DFT results

PBEsol on HSE06 geometries run on SiO2 on a 4H-SiC(1-100) substrate, model's 73 C atoms bonded to four Si in the 4H-SiC in a stack (remark: atoms' shifts narrowly missed their lab check; one small model of the interface) finished: mean initial-state C 1s binding-energy shift (relative to the mean line inside the 4H-SiC) = -0.02 eV, lowest initial-state C 1s binding-energy shift (relative to the mean line inside the 4H-SiC) = -0.24 eV, highest initial-state C 1s binding-energy shift (relative to the mean line inside the 4H-SiC) = 0.20 eV
PBEsol on HSE06 geometries run on Al2O3 on a 4H-SiC(0001) substrate, model's 6 C atoms bonded to three Si and one O in the 4H-SiC in a stack (remark: atoms' shifts narrowly missed their lab check; one small model of the interface) finished: mean initial-state C 1s binding-energy shift (relative to the mean line inside the 4H-SiC) = 1.43 eV, lowest initial-state C 1s binding-energy shift (relative to the mean line inside the 4H-SiC) = 1.28 eV, highest initial-state C 1s binding-energy shift (relative to the mean line inside the 4H-SiC) = 1.78 eV